formula	system	method	remark	passivation reaction energy (negative if exothermic) exchanging atoms with black P and Si (Fermi level at mid-gap of Si0.5Ge0.5) [eV]
Si dangling bond (backed by one Ge, one O and one Si) with P in place of the Si near the interface of HfO2/SiO2 on Si0.5Ge0.5(001) strained to Si	0.4 Å into the Si0.5Ge0.5 from interface 4, the lower (001) face of Si0.5Ge0.5 against SiO2	hybrid DFT (HSE06)	one site in one model; not checked against measurements	-0.41